Calculated properties

With r2SCAN, we obtain for an O atom (bonded to 3 In; 2.83 Å from the defect) at an O vacancy (charge 0; the missing O was bonded to 2 In and 1 Ga; nearest metals Ga at 1.6 Å, In at 1.8 Å, In at 2.4 Å, Ga at 3.3 Å and Zn at 3.4 Å) in amorphous InGaZnO4 (cooled at 3 K/ps) (remark: such values missed their lab check; a learned potential made the glass) a ¹⁷O quadrupole coupling C_Q (eQV_zz/h) of 3.88 MHz and a quadrupole asymmetry parameter η of 0.48.